compound, symmetry, case, method, remark, result
Heusler Co2ZrSn, No. 225, "neutral Vac(Sn) defect, tin-rich environment", DFT-r2SCAN, ends as Co on Sn's site beside a vacancy of Co, unrelaxed formation energy E_f 4.97 eV; ΔM_tot 2 μB
HgCd2Se3, Cc, "neutral Se vacancy, site 4a at 0.37 0.42 0.12, Se-rich", r2SCAN+rVV10, -, unrelaxed formation energy E_f 2.51 eV; ΔM_tot 0.0 μB
CuNiCr4Se8, No. 216, "neutral Vac(Cu) defect, copper-rich environment", DFT-r2SCAN, -, unrelaxed formation energy E_f 1.04 eV; ΔM_tot -0.6 μB
Y2MoO6, I41/acd, "neutral O vacancy, site 32g at 0.17 0.07 0.84, O-rich", DFT-r2SCAN, -, unrelaxed formation energy E_f 5.39 eV; ΔM_tot 0.0 μB
ScCoB4, No. 55, "neutral Vac(B) defect, 4h site at (0.11, 0.55, 0.5), B-rich conditions", DFT-r2SCAN, -, unrelaxed formation energy E_f 1.82 eV; ΔM_tot 0.0 μB
double perovskite Sr2InTaO6, -, "neutral Vac(O) defect, in the oxygen-rich limit, 4e position at fractional coordinates 0.19, 0.02, 0.26", DFT-r2SCAN, -, unrelaxed formation energy E_f 6.24 eV; ΔM_tot 0.0 μB
TiBi2, Fddd, "neutral Ti vacancy, Ti-rich", DFT-r2SCAN, -, unrelaxed formation energy E_f 1.00 eV
Zr2InN, P63/mmc, "neutral N vacancy, N-rich", DFT-r2SCAN, -, unrelaxed formation energy E_f 4.77 eV; ΔM_tot 0.0 μB